Relaxed structures from a DFT study of Bi on P's site at the In core of the 30° Shockley partial in InP (F-43m)

They can include metastable forms and reference structures, such as a clean host or a free molecule. Learned potentials proposed many of the starting structures, and made any amorphous part.

The defect in the perfect supercell (BiIn288P287), relaxed in r2SCAN:
576
Lattice="21.7031 -20.4618 0 21.7031 20.4618 0 0 0 16.707" pbc="T T T"
P 21.708 -17.899 0.001
In 24.119 -17.049 0.001
P 16.879 -14.488 0.001
P 24.114 -14.492 0.001
In 19.292 -13.638 0.001
In 26.525 -13.642 0.001
P 12.056 -11.081 0
P 19.29 -11.081 0.001
P 26.521 -11.085 0.001
In 14.467 -10.229 0
In 21.702 -10.23 0
In 28.932 -10.233 0.002
P 14.467 -7.672 0
P 21.7 -7.673 0
P 28.933 -7.675 0.001
In 9.646 -6.82 0
In 16.879 -6.821 0
In 24.111 -6.821 0
In 31.348 -6.824 0.006
P 9.647 -4.263 0
P 16.878 -4.264 0
P 24.106 -4.263 -0.001
P 31.28 -4.263 0.035
P 38.652 -4.264 0.037
In 4.83 -3.409 0
In 12.058 -3.411 0
In 19.288 -3.412 0
P 4.825 -0.852 0
P 12.057 -0.854 0
P 19.291 -0.855 0
P 26.522 -0.852 0
P 33.737 -0.788 0.035
P 41.008 -0.847 0.001
In 0.011 0.005 0.002
In 7.236 -0.001 0
In 14.469 -0.003 0
In 21.701 -0.001 -0.001
In 28.933 0.003 0.004
In 36.175 0.003 0.006
P 7.234 2.555 0
P 14.469 2.554 0
P 21.702 2.557 0
P 28.935 2.561 0
P 36.172 2.563 0.001
In 9.646 3.404 0.001
In 16.882 3.403 0
In 24.113 3.411 -0.001
In 38.584 3.417 0.002
P 9.644 5.961 0.001
P 16.883 5.959 0.001
P 24.114 5.968 -0.001
P 31.346 5.976 -0.001
In 12.056 6.808 0.002
In 19.292 6.818 0
In 26.524 6.822 -0.001
In 33.759 6.824 0
P 12.057 9.364 0.001
P 19.293 9.376 0
P 26.525 9.38 -0.001
In 14.484 10.178 0.025
In 21.703 10.231 -0.001
In 28.936 10.235 -0.001
P 14.492 12.725 0.036
P 21.706 12.788 0
P 28.937 12.792 0
In 24.117 13.642 0
P 24.124 16.199 0.001
In 19.348 17.055 0.025
In 33.641 -3.326 0.193
In 20.498 -17.05 2.088
P 20.496 -14.493 2.089
P 27.732 -14.494 2.089
In 15.674 -13.636 2.09
In 22.907 -13.642 2.089
P 15.673 -11.08 2.089
P 22.905 -11.085 2.089
P 30.142 -11.085 2.088
In 10.85 -10.229 2.088
In 18.085 -10.229 2.089
In 25.316 -10.233 2.09
P 10.851 -7.672 2.088
P 18.084 -7.673 2.088
P 25.314 -7.676 2.089
P 32.552 -7.677 2.092
In 13.262 -6.82 2.088
In 20.495 -6.822 2.088
In 27.724 -6.824 2.089
In 34.96 -6.826 2.088
P 6.033 -4.261 2.089
P 13.262 -4.263 2.088
P 20.492 -4.265 2.087
P 27.691 -4.266 2.101
P 34.968 -4.264 2.148
In 8.443 -3.41 2.088
In 15.673 -3.412 2.087
In 22.902 -3.41 2.087
In 30.089 -3.406 2.116
In 37.381 -3.403 2.088
P 1.214 -0.85 2.091
P 8.441 -0.853 2.089
P 15.674 -0.855 2.088
P 22.905 -0.853 2.088
P 30.133 -0.846 2.096
P 37.38 -0.848 2.092
In 3.623 0.003 2.09
In 10.853 -0.003 2.089
In 18.085 -0.004 2.087
In 25.316 0.001 2.088
In 32.532 0.05 2.117
In 39.795 0.002 2.087
P 3.62 2.56 2.09
P 10.852 2.554 2.09
P 18.087 2.553 2.088
P 25.318 2.558 2.087
P 32.543 2.597 2.101
P 39.789 2.559 2.088
In 6.031 3.411 2.089
In 13.264 3.404 2.09
In 20.497 3.409 2.088
In 27.729 3.414 2.088
In 34.966 3.418 2.09
P 13.264 5.96 2.091
P 20.498 5.966 2.088
P 27.73 5.971 2.087
P 34.965 5.975 2.089
In 8.44 6.819 2.088
In 15.681 6.795 2.097
In 22.908 6.821 2.087
In 30.14 6.827 2.087
P 15.69 9.347 2.11
P 22.909 9.378 2.087
P 30.141 9.384 2.087
In 10.852 10.225 2.087
In 18.091 10.227 2.091
In 25.32 10.232 2.087
P 18.09 12.786 2.09
P 25.322 12.789 2.088
In 20.503 13.638 2.091
In 27.732 13.644 2.088
P 20.533 16.195 2.11
In 22.935 17.054 2.097
P 21.704 -17.904 4.177
In 24.115 -17.051 4.177
P 16.878 -14.493 4.177
P 24.114 -14.493 4.177
In 19.29 -13.641 4.177
In 26.526 -13.641 4.177
P 12.056 -11.079 4.177
P 19.289 -11.084 4.177
P 26.525 -11.083 4.177
In 14.467 -10.229 4.177
In 21.7 -10.232 4.178
In 28.937 -10.231 4.177
P 14.467 -7.672 4.177
P 21.698 -7.675 4.177
P 28.934 -7.673 4.177
In 9.646 -6.819 4.176
In 16.878 -6.821 4.177
In 24.109 -6.822 4.178
In 31.345 -6.817 4.179
P 9.649 -4.262 4.176
P 16.876 -4.264 4.176
P 24.094 -4.265 4.181
P 31.338 -4.259 4.181
P 38.589 -4.263 4.176
In 4.835 -3.408 4.18
In 12.059 -3.411 4.176
In 19.286 -3.413 4.174
In 26.499 -3.407 4.187
In 33.752 -3.404 4.21
P 4.827 -0.851 4.178
P 12.058 -0.854 4.177
P 19.29 -0.856 4.175
P 40.997 -0.852 4.177
P 26.516 -0.85 4.179
P 33.752 -0.844 4.181
In 0.003 0 4.177
In 7.238 0.001 4.178
In 14.47 -0.003 4.177
In 21.7 0 4.176
In 28.926 0.007 4.181
In 36.167 0.002 4.179
P 7.236 2.558 4.177
P 14.47 2.553 4.178
P 21.702 2.557 4.175
P 28.931 2.565 4.179
P 36.169 2.56 4.177
In 9.648 3.41 4.177
In 16.884 3.399 4.18
In 24.112 3.412 4.175
In 31.336 3.434 4.187
In 38.582 3.411 4.177
P 9.647 5.968 4.177
P 16.887 5.954 4.184
P 24.114 5.968 4.175
P 31.342 5.987 4.181
In 12.059 6.818 4.177
In 19.294 6.817 4.178
In 26.524 6.823 4.175
In 33.758 6.826 4.178
P 12.058 9.376 4.177
P 19.297 9.375 4.179
P 26.526 9.38 4.175
In 14.471 10.226 4.179
In 21.707 10.228 4.178
In 28.935 10.237 4.174
P 14.471 12.784 4.176
P 21.708 12.786 4.179
P 28.938 12.793 4.175
In 16.882 13.64 4.176
In 24.119 13.641 4.178
P 24.13 16.198 4.184
In 19.298 17.051 4.179
In 20.497 -17.051 6.265
P 20.496 -14.494 6.265
P 27.732 -14.493 6.265
In 15.673 -13.64 6.265
In 22.908 -13.642 6.265
P 15.672 -11.083 6.265
P 22.907 -11.084 6.265
P 30.143 -11.084 6.265
In 10.85 -10.227 6.265
In 18.083 -10.232 6.265
In 25.319 -10.232 6.265
P 10.851 -7.67 6.265
P 18.082 -7.675 6.265
P 25.316 -7.674 6.265
P 32.554 -7.673 6.265
In 13.262 -6.82 6.265
In 20.493 -6.823 6.265
In 27.727 -6.82 6.265
In 34.968 -6.827 6.265
P 6.04 -4.262 6.265
P 13.263 -4.263 6.265
P 20.483 -4.266 6.265
P 27.719 -4.262 6.265
P 34.975 -4.269 6.265
In 8.448 -3.409 6.265
In 15.673 -3.412 6.265
In 22.889 -3.41 6.265
In 30.13 -3.407 6.265
In 37.385 -3.41 6.265
P 1.209 -0.852 6.265
P 8.444 -0.852 6.265
P 15.675 -0.856 6.265
P 22.901 -0.852 6.265
P 37.377 -0.852 6.265
P 30.136 -0.848 6.265
In 3.62 0.001 6.265
In 10.854 0 6.265
In 18.087 -0.008 6.265
In 25.311 0.005 6.265
In 32.546 0.011 6.265
In 39.789 0.001 6.265
P 18.091 2.547 6.265
P 3.618 2.559 6.265
P 10.853 2.557 6.265
P 25.314 2.562 6.265
P 32.548 2.569 6.265
P 39.788 2.558 6.265
In 6.03 3.411 6.265
In 13.265 3.408 6.265
In 20.498 3.408 6.265
In 27.723 3.417 6.265
In 34.962 3.414 6.265
P 13.265 5.966 6.265
P 20.501 5.965 6.265
P 27.728 5.974 6.265
P 34.964 5.971 6.265
In 8.441 6.82 6.265
In 15.677 6.815 6.265
In 22.911 6.819 6.265
In 30.135 6.838 6.265
P 15.678 9.373 6.265
P 22.913 9.376 6.265
P 30.139 9.392 6.265
In 10.851 10.23 6.265
In 18.088 10.229 6.265
In 25.323 10.231 6.265
P 18.088 12.788 6.265
P 25.325 12.788 6.265
In 20.5 13.64 6.265
In 27.734 13.643 6.265
P 20.504 16.198 6.265
In 22.915 17.052 6.265
P 24.094 -4.265 8.349
P 31.339 -4.259 8.349
In 26.5 -3.407 8.342
In 33.752 -3.405 8.319
P 33.752 -0.845 8.349
In 28.926 0.007 8.349
In 31.336 3.434 8.343
P 16.887 5.954 8.346
P 31.342 5.987 8.349
P 24.131 16.198 8.346
P 21.704 -17.904 8.354
In 24.115 -17.051 8.353
P 16.878 -14.493 8.353
P 24.114 -14.493 8.353
In 19.29 -13.641 8.353
In 26.526 -13.641 8.353
P 12.056 -11.079 8.353
P 19.289 -11.084 8.353
P 26.525 -11.083 8.353
In 14.467 -10.229 8.353
In 21.7 -10.232 8.353
In 28.937 -10.231 8.353
P 14.467 -7.672 8.354
P 21.698 -7.675 8.353
P 28.934 -7.673 8.353
In 9.646 -6.819 8.354
In 16.878 -6.821 8.354
In 24.109 -6.822 8.352
In 31.345 -6.817 8.351
P 9.649 -4.262 8.354
P 16.876 -4.264 8.354
P 38.589 -4.263 8.354
In 4.835 -3.408 8.35
In 12.059 -3.411 8.354
In 19.286 -3.413 8.356
P 4.827 -0.851 8.352
P 12.058 -0.854 8.353
P 19.29 -0.856 8.355
P 40.997 -0.852 8.353
P 26.516 -0.85 8.351
In 0.003 0.001 8.353
In 7.238 0.001 8.353
In 14.47 -0.003 8.353
In 21.7 0 8.354
In 36.167 0.002 8.351
P 7.236 2.558 8.353
P 14.47 2.553 8.352
P 21.702 2.557 8.355
P 28.931 2.565 8.351
P 36.169 2.56 8.353
In 9.648 3.41 8.353
In 16.884 3.399 8.35
In 24.112 3.412 8.355
In 38.582 3.411 8.353
P 9.647 5.968 8.353
P 24.114 5.968 8.355
In 12.059 6.818 8.353
In 19.294 6.817 8.352
In 26.524 6.823 8.355
In 33.758 6.826 8.353
P 12.059 9.376 8.353
P 19.297 9.375 8.351
P 26.526 9.38 8.355
In 14.471 10.226 8.351
In 21.707 10.228 8.351
In 28.935 10.237 8.356
P 14.471 12.784 8.354
P 21.708 12.786 8.351
P 28.938 12.793 8.355
In 16.882 13.64 8.353
In 24.119 13.641 8.352
In 19.298 17.052 8.351
In 20.498 -17.05 10.442
P 20.496 -14.493 10.441
P 27.732 -14.494 10.441
In 15.674 -13.636 10.441
In 22.907 -13.642 10.441
P 15.673 -11.08 10.441
P 22.905 -11.085 10.441
P 30.142 -11.085 10.442
In 10.85 -10.229 10.442
In 18.085 -10.229 10.441
In 25.316 -10.233 10.441
P 10.851 -7.672 10.442
P 18.084 -7.673 10.442
P 25.314 -7.676 10.441
P 32.552 -7.678 10.438
In 13.262 -6.82 10.442
In 20.495 -6.822 10.442
In 27.724 -6.824 10.44
In 34.96 -6.826 10.441
P 6.033 -4.261 10.442
P 13.262 -4.263 10.443
P 20.492 -4.265 10.443
P 27.691 -4.266 10.428
P 34.968 -4.264 10.382
In 8.443 -3.41 10.442
In 15.673 -3.412 10.443
In 22.902 -3.41 10.443
In 30.089 -3.407 10.414
In 37.381 -3.403 10.441
P 1.214 -0.85 10.439
P 8.441 -0.853 10.441
P 15.674 -0.855 10.442
P 22.905 -0.853 10.442
P 30.134 -0.846 10.434
P 37.38 -0.848 10.438
In 3.623 0.003 10.441
In 10.853 -0.003 10.441
In 18.085 -0.004 10.443
In 25.316 0.001 10.442
In 32.533 0.049 10.414
In 39.795 0.002 10.443
P 3.62 2.56 10.441
P 10.852 2.554 10.441
P 18.087 2.553 10.442
P 25.318 2.558 10.442
P 32.544 2.597 10.429
P 39.789 2.559 10.442
In 6.031 3.411 10.441
In 13.264 3.404 10.441
In 20.496 3.409 10.442
In 27.729 3.414 10.442
In 34.966 3.418 10.441
P 13.264 5.96 10.439
P 20.498 5.966 10.442
P 27.73 5.971 10.443
P 34.965 5.975 10.441
In 8.44 6.819 10.442
In 15.681 6.795 10.433
In 22.908 6.821 10.442
In 30.14 6.827 10.443
P 15.69 9.347 10.42
P 22.909 9.378 10.442
P 30.141 9.384 10.443
In 10.852 10.224 10.443
In 18.091 10.227 10.438
In 25.32 10.232 10.443
P 18.09 12.786 10.44
P 25.322 12.789 10.442
In 20.503 13.637 10.438
In 27.732 13.644 10.442
P 20.533 16.195 10.42
In 22.935 17.054 10.433
In 33.642 -3.327 12.338
P 21.708 -17.899 12.529
In 24.119 -17.049 12.529
P 16.879 -14.488 12.529
P 24.114 -14.492 12.53
In 19.292 -13.638 12.529
In 26.525 -13.642 12.529
P 12.056 -11.081 12.531
P 19.29 -11.081 12.53
P 26.521 -11.085 12.529
In 14.468 -10.229 12.53
In 21.702 -10.23 12.53
In 28.932 -10.233 12.528
P 14.467 -7.673 12.53
P 21.701 -7.673 12.53
P 28.933 -7.675 12.529
In 9.646 -6.82 12.53
In 16.879 -6.821 12.53
In 24.111 -6.821 12.53
In 31.348 -6.825 12.524
P 9.647 -4.263 12.53
P 16.878 -4.264 12.53
P 24.106 -4.263 12.531
P 31.281 -4.263 12.495
P 38.652 -4.264 12.493
In 4.83 -3.409 12.53
In 12.058 -3.411 12.53
In 19.288 -3.412 12.531
In 26.515 -3.41 12.532
P 4.825 -0.852 12.53
P 12.057 -0.854 12.53
P 19.291 -0.855 12.53
P 26.522 -0.852 12.53
P 33.738 -0.789 12.495
P 41.008 -0.847 12.529
In 0.011 0.005 12.528
In 7.236 -0.001 12.53
In 14.469 -0.003 12.53
In 21.701 0 12.531
In 28.933 0.003 12.526
In 36.175 0.003 12.524
P 7.234 2.555 12.53
P 14.469 2.554 12.53
P 21.702 2.557 12.53
P 28.935 2.561 12.53
P 36.172 2.563 12.529
In 9.646 3.405 12.529
In 16.882 3.403 12.53
In 24.113 3.411 12.53
In 31.344 3.42 12.532
In 38.583 3.417 12.528
P 9.644 5.961 12.529
P 16.883 5.959 12.529
P 24.114 5.968 12.53
P 31.346 5.976 12.531
In 12.056 6.809 12.528
In 19.292 6.818 12.53
In 26.524 6.822 12.531
In 33.759 6.824 12.531
P 12.057 9.364 12.529
P 19.293 9.376 12.53
P 26.525 9.38 12.531
In 14.484 10.178 12.505
In 21.703 10.231 12.531
In 28.935 10.235 12.531
P 14.492 12.725 12.492
P 21.706 12.788 12.53
P 28.937 12.792 12.53
In 16.887 13.637 12.534
In 24.117 13.642 12.53
P 24.124 16.199 12.529
In 19.348 17.054 12.505
In 20.515 -17.032 14.619
P 20.503 -14.479 14.619
P 27.721 -14.505 14.619
In 15.673 -13.639 14.619
In 22.915 -13.633 14.619
P 15.673 -11.082 14.619
P 22.909 -11.078 14.619
P 30.115 -11.113 14.618
In 10.85 -10.229 14.619
In 18.084 -10.23 14.619
In 25.32 -10.228 14.619
P 10.851 -7.672 14.619
P 18.084 -7.673 14.619
P 25.318 -7.671 14.619
P 32.509 -7.736 14.618
In 34.965 -7.069 14.617
In 13.262 -6.82 14.619
In 20.495 -6.822 14.619
In 27.73 -6.82 14.618
P 6.033 -4.262 14.619
P 13.262 -4.263 14.619
P 20.492 -4.265 14.619
P 27.725 -4.262 14.618
Bi 34.971 -4.265 14.619
In 8.443 -3.41 14.619
In 15.673 -3.412 14.619
In 22.901 -3.411 14.619
In 30.136 -3.402 14.618
In 37.614 -3.326 14.618
P 1.21 -0.852 14.619
P 8.441 -0.853 14.619
P 15.674 -0.855 14.619
P 22.907 -0.853 14.618
P 30.136 -0.847 14.618
P 37.421 -0.789 14.619
In 3.62 -0.001 14.619
In 10.852 -0.002 14.619
In 18.086 -0.004 14.619
In 25.318 0.001 14.618
In 32.544 0.005 14.618
In 39.828 0.047 14.619
P 3.615 2.555 14.619
P 10.851 2.555 14.619
P 18.087 2.552 14.618
P 25.319 2.558 14.618
P 32.551 2.565 14.619
P 39.807 2.595 14.619
In 6.026 3.402 14.619
In 13.263 3.405 14.619
In 20.497 3.409 14.618
In 27.729 3.412 14.618
In 34.965 3.413 14.619
P 13.263 5.961 14.618
P 20.497 5.967 14.618
P 27.73 5.97 14.618
P 34.965 5.971 14.619
In 8.429 6.798 14.619
In 15.677 6.807 14.618
In 22.908 6.82 14.618
In 30.14 6.828 14.619
P 15.676 9.362 14.618
P 22.909 9.378 14.618
P 30.141 9.384 14.619
In 10.82 10.179 14.618
In 18.085 10.224 14.618
In 25.32 10.232 14.618
P 18.092 12.784 14.618
P 25.321 12.79 14.619
In 20.503 13.644 14.618
In 27.732 13.643 14.619
P 20.512 16.201 14.618
In 22.922 17.052 14.619
In 26.516 -3.41 16.705
In 31.344 3.42 16.705
In 16.886 13.637 16.703
